DFT results

Task: estimate the HSE06 hybrid DFT result for a C vacancy near the interface of SiO2 on 4H-SiC(11-20) (0.8 Å into the 4H-SiC from interface 2, at a site bonded to 1 O + 3 Si) (remark: one site in one model; one charge is only metastable; the defect moves or rebonds away from this site; includes a wider rearrangement of the stack; this method missed its lab check; includes rebonding).
Answer: optical transition level for charge -1 → 0 above EV of 4H-SiC 2.68 eV, reorganization energy in the final charge state, q = -1 → 0 1.12 eV and ΔQ (0/-1) 12.4 amu^½ Å

Q: What does HSE06 hybrid DFT give for a near-interfacial H_i defect in the Al2O3-on-4H-SiC(0001) structure (5.2 Å into the 4H-SiC from interface 1, the Si face, (0001), of 4H-SiC against Al2O3, bonded to 1 C + 1 Si at charge +1, bonded to 4 Si at charge -1) (remark: one site in one model; a metastable level; this method missed its lab check)?
A: The optical transition level for charge 0 → -1 above EV of 4H-SiC is 1.72 eV, the reorganization energy in the final charge state, q = 0 → -1 is 0.61 eV, the optical transition level for charge -1 → 0 above EV of 4H-SiC is 0.54 eV, the reorganization energy in the final charge state, q = -1 → 0 is 0.57 eV and the ΔQ (0/-1) is 1.1 amu^½ Å.